Task: estimate the HSE06 result for a Ga vacancy near the interface of Al2O3 on In0.5Ga0.5As(110) (1.0 Å into the In0.5Ga0.5As from interface 1, the upper (110) face of In0.5Ga0.5As against Al2O3, at a site bonded to 3 As + 1 O) (remark: one site in one model; one charge is only metastable; includes a wider rearrangement of the stack; the carrier is trapped on other atoms nearby; this method missed its lab check).
Answer: -2/-3 trap level above the In$_{0.5}$Ga$_{0.5}$As valence band edge 0.75 eV, depth of the (-2/-3) level below the In$_{0.5}$Ga$_{0.5}$As conduction band minimum -0.23 eV, E$_t$ − E$_v$ (-2/-3), a-Al$_2$O$_3$ 4.85 eV and trap level (-2/-3) below E$_C$ of a-Al$_2$O$_3$ 0.59 eV